[ωB97X-D3(BJ)] gaseous IrCp(chd), name: (1,3-cyclohexadiene)(cyclopentadienyl)iridium: net atomic charge of iridium in the Hirshfeld scheme = 0.15 e, Cp ligand charge (Hirshfeld) = -0.02 e, Hirshfeld charge on the 1,3-cyclohexadiene ligand = -0.13 e
[DFT (r2SCAN)] cubic iridium [Fm-3m, No. 225], interstitial nitrogen at a coherent (111) twin boundary (remark: not checked against measurements): ΔE_seg, most favourable site in the fault, negative values favouring segregation = -0.033 eV
[HSE06 (partly with r²SCAN force constants) + T-matrix and Boltzmann transport] elemental silicon, substitutional arsenic dopant (As_Si), charge +1, defect conc. 1E20 cm-3, w/o free-carrier scattering (remark: the same calculation in r2SCAN missed its lab check on dopants that give free carriers): relative reduction in κph (300 K) = 39 %, 300 K thermal resistivity rise due to defects = 3.6 m K/kW
[RPBE + harmonic transition-state theory on rescaled r²SCAN geometries and vibrations] cubic palladium [Fm-3m, No. 225], interstitial hydrogen (Hᵢ) diffusion, tunneling neglected, 1 bar H₂, assuming a dilute solution and no compound formation (remark: the same calculation in r2SCAN missed its lab check on activation energies; run without spin, though r2SCAN would give the crystal moments; beyond the dilute limit, so only a formal value): log₁₀[Φ/(atoms m⁻¹ s⁻¹)] at 100 °C = 16.9
[scalar-relativistic r²SCAN] isolated Sr⁰–Pd⁰ atom pair, for the lowest-energy unrestricted determinant found (remark: spin-contaminated, so the true ground state's may differ): number of unpaired electrons (nα − nβ) at r = 0.35 Å = 0.00
[r²SCAN+SOC + a Boltzmann size-effect model] D019 Rh₃Mo [P6₃/mmc, No. 194], monocrystalline, zero surface specularity, mean over crystallographic orientations (remark: not checked against measurements; its bulk resistivity comes from a calculation that missed its lab check): line resistivity at 295 K (5 nm CD, aspect ratio 1) = 40.7 uOhm cm, line resistivity at 295 K (10 nm CD, aspect ratio 1) = 30.6 uOhm cm, line resistivity at 295 K (20 nm CD, aspect ratio 1) = 25.4 uOhm cm, line resistivity at 295 K (50 nm CD, aspect ratio 1) = 22.4 uOhm cm
[ωB97M-V//ωB97X-D3(BJ)] gas-phase dissociation BHEt → BEt + H (remark: not checked against measurements): bond dissociation energy at 0 K = 3.11 eV
[optB88-vdW on rev-vdW-DF2 geometries] clean Cu(100), ordered monolayer of the thiol C8H18S (R-SH → RS* + ½ H2, R = octyl) (remark: not checked against measurements; without the metal adatoms that real thiolates bind; a small difference, which magnifies errors): grafting energy per additional molecule between grafting densities of 3.94 and 4.51 nm⁻² (negative = favourable) = -1.8 eV, grafting energy per additional molecule between grafting densities of 4.51 and 5.26 nm⁻² (negative = favourable) = -2.1 eV